crystal  symmetry  system  functional  result
Al5As3S3  Cm, monoclinic  (010) surface plane  r2SCAN+rVV10  semilocal ionisation energy 6.03 eV; semilocal electron affinity 4.04 eV
KFeMo2O8  P-3m1, trigonal  -  r2SCAN+U  net magnetic moment 0.00 μB/atom
PbSbO2I  I4mm, tetragonal  -  HSE06+D3  net magnetic moment 0.00 μB/atom
YTa2N4  Cmcm  (131) surface  r2SCAN meta-GGA  surface energy 1.66 J/m2
NaTl(SO4)2  C2/m  -  r2SCAN+rVV10  volume 13.1 Å³/atom
BaSiN2  Cmce  -  an optimally tuned hybrid (PBE-based)  tuned share of exact exchange at short range 22.6 %; spread of the Wannier function that it's tuned on 2.36 Å²
HfTi7Si8O28  C2, monoclinic  -  r2SCAN+U  calculated band gap 0.28 eV
MnCu4In  P63mc  (10-10) surface  r2SCAN meta-GGA  adsorption energy of H2O by r2SCAN -0.70 eV; adsorption energy of NH3 by r2SCAN -1.00 eV; adsorption energy of H2O less that of NH3 by r2SCAN 0.298 eV